Calculated properties

ZrTiSn2Se2 (P4mm) by DFT-PBEsol → E_f -0.75 eV per atom
Mo1 Ta7 (No. 123) by SevenNet-0 (machine-learned potential) → E_f -0.08 eV per atom